Simulation summary

a-SiO2 (4.1 OH/nm²), reaction O-H* + Mo(PhEt)2 → O-Mo(PhEt)(PhEt·H)* (Mo(PhEt)2 = bis(ethylbenzene)molybdenum) at a full inhibitor layer of acetic acid (bound by AcOH + OH* → C2H3O2* + H2O; 3.4 per nm²), less one molecule per cell,, 1.45 nm² cell, gas at 10 Pa; transition-state theory on r2SCAN+rVV10 (remark: not checked against measurements; a structure isn't fully relaxed; an unconfirmed saddle; one patch of a glass that a learned potential made; the slab has a lower form; with estimated vibrations); log10 of the forward prefactor in s⁻¹ at 250 °C, with the adsorbed state as the initial state: 12.7; common logarithm of the forward reaction rate coefficient (per second, from the adsorbed state) at 250 °C: -7.2
a-Al2O3 (7.2 OH/nm²), reaction MoOF4 → MoOF3* + F* at a full inhibitor layer of acetic acid (bound by AcOH + OH* → C2H3O2* + H2O; 5.4 per nm²), less one molecule per cell,, 1.11 nm² cell, gas at 10 Pa; transition-state theory on r2SCAN+rVV10 (remark: not checked against measurements; one patch of a glass that a learned potential made; the reference layer relaxed to a lower form; the slab has a lower form; with estimated vibrations); log10 of the forward prefactor in s⁻¹ at 400 °C, with the adsorbed state as the initial state: 13.2; common logarithm of the forward reaction rate coefficient (per second, from the adsorbed state) at 400 °C: 3.4
clean Ru(0001), reaction Hf(NEtMe)4 → Hf(NEtMe)3* + NEtMe* (Hf(NEtMe)4 = tetrakis(ethylmethylamido)hafnium) at a full inhibitor layer of bis(dimethylamino)dimethylsilane (bound by SiMe2(NMe2)2 → SiC6H17N2* + ½ H2; 1.9 per nm²), less one molecule per cell,, 1.57 nm² cell, gas at 10 Pa; transition-state theory on r2SCAN+rVV10 (remark: not checked against measurements; an unconfirmed saddle; with estimated vibrations); log10 of the forward prefactor in s⁻¹ at 250 °C, with the adsorbed state as the initial state: 9.7; common logarithm of the forward reaction rate coefficient (per second, from the adsorbed state) at 250 °C: -0.5
amorphous HfO2 with 6.7 OH per nm², reaction [C5H9O2]* + HfCp(NMe2)3 → NMe2* + [C5H9O2]Hf(C5H5)(NMe2)2* (HfCp(NMe2)3 = (cyclopentadienyl)tris(dimethylamido)hafnium) at a full inhibitor layer of pivalic acid (bound by tBuCOOH + OH* → C5H9O2* + H2O; 3.3 per nm²), 1.19 nm² cell, gas at 10 Pa; transition-state theory on r2SCAN+rVV10 (remark: not checked against measurements; from a constrained structure, not a true saddle; one patch of a glass that a learned potential made; with estimated vibrations); log10 of the forward prefactor in s⁻¹ at 250 °C, with the adsorbed state as the initial state: 8.1; common logarithm of the forward reaction rate coefficient (per second, from the adsorbed state) at 250 °C: -18.5
amorphous Si3N4 functionalized with fluorine at 4.3 atoms/nm² and NH at 4.3 groups/nm², reaction Ru(tmm)(CO)3 → RuC7H6O3* (in which the surface's Si-N bond parts; Ru(tmm)(CO)3 = tricarbonyl(trimethylenemethane)ruthenium), 1.16 nm² cell, gas at 10 Pa; transition-state theory on r2SCAN+rVV10 (remark: this method missed its lab check on sticking probabilities; its edge-sharing tetrahedra may be unusually reactive; one patch of a glass that a learned potential made; the slab has a lower form; with estimated vibrations); log10 of the forward prefactor in s⁻¹ at 250 °C, with the adsorbed state as the initial state: 12.4; common logarithm of the forward reaction rate coefficient (per second, from the adsorbed state) at 250 °C: -6.4
clean Cu(111), reaction SiPh(OMe)3 → SiPh(OMe)2* + OMe* (SiPh(OMe)3 = trimethoxy(phenyl)silane), 1.48 nm² cell, gas at 10 Pa; transition-state theory on r2SCAN+rVV10 (remark: this method missed its lab check on sticking probabilities); log10 of the forward prefactor in s⁻¹ at 250 °C, with the adsorbed state as the initial state: 12.1; common logarithm of the forward reaction rate coefficient (per second, from the adsorbed state) at 250 °C: 1.2
clean Mo(110), reaction [C5H14NSi]* + InMe3 → Me* + [C5H14NSi]InMe2* (InMe3 = trimethylindium) at a full inhibitor layer of (dimethylamino)trimethylsilane (bound by SiMe3(NMe2) → SiC5H14N* + ½ H2; 2.0 per nm²), 1.54 nm² cell, gas at 10 Pa; transition-state theory on r2SCAN+rVV10 (remark: not checked against measurements; from a constrained structure, not a true saddle; with estimated vibrations); log10 of the forward prefactor in s⁻¹ at 250 °C, with the adsorbed state as the initial state: 10.8; common logarithm of the forward reaction rate coefficient (per second, from the adsorbed state) at 250 °C: 4.3
clean W(110), reaction HfCpCl3 → Hf(C5H5)Cl2* + Cl* (HfCpCl3 = trichloro(cyclopentadienyl)hafnium) at a full inhibitor layer of bis(dimethylamino)dimethylsilane (bound by SiMe2(NMe2)2 → SiC4H12N* + C2H6N*; 1.3 per nm²), 1.48 nm² cell, gas at 10 Pa; transition-state theory on r2SCAN+rVV10 (remark: not checked against measurements; with estimated vibrations); log10 of the forward prefactor in s⁻¹ at 250 °C, with the adsorbed state as the initial state: 12.2; common logarithm of the forward reaction rate coefficient (per second, from the adsorbed state) at 250 °C: 0.2
pristine TiN(100), reaction [C5H7O2]* + Mo(NtBu)2(NMe2)2 → NMe2* + [C5H7O2]Mo(NtBu)2(NMe2)* (Mo(NtBu)2(NMe2)2 = bis(tert-butylimido)bis(dimethylamido)molybdenum) at a full inhibitor layer of acetylacetone (enol) (bound by Hacac → C5H7O2* + ½ H2; 3.4 per nm²), less one molecule per cell,, 1.78 nm² cell, gas at 10 Pa; transition-state theory on r2SCAN+rVV10 (remark: not checked against measurements; an unconfirmed saddle; with estimated vibrations); log10 of the forward prefactor in s⁻¹ at 250 °C, with the adsorbed state as the initial state: 8.6; common logarithm of the forward reaction rate coefficient (per second, from the adsorbed state) at 250 °C: -18.6